Simulation summary

| Crystal | Case | Functional | Remark | Result |
|---|---|---|---|---|
| interfacial O-vacancy–NH complex at the orthorhombic HfO2(100)/amorphous SiO2 interface | 0.3 Å into the orthorhombic HfO2 from interface 1 | DFT-r2SCAN | one site in one model; not checked against measurements | passivation reaction energy (negative if exothermic) exchanging atoms with N2 molecules and H2 molecules (Fermi level at mid-gap of orthorhombic HfO2) -1.92 eV; passivation reaction energy (negative if exothermic) from NH3, releasing H2 (Fermi level at mid-gap of orthorhombic HfO2) -0.93 eV |
| an O vacancy with added NH near the interface of amorphous SiO2 on β-Ga2O3(-201) | 1.0 Å into the β-Ga2O3 from interface 1 | DFT-HSE06 | one site in one model; not checked against measurements | passivation reaction energy (negative if exothermic) exchanging atoms with N2 molecules and H2 molecules (Fermi level at mid-gap of β-Ga2O3) -1.42 eV; passivation reaction energy (negative if exothermic) from NH3, releasing H2 (Fermi level at mid-gap of β-Ga2O3) -0.30 eV |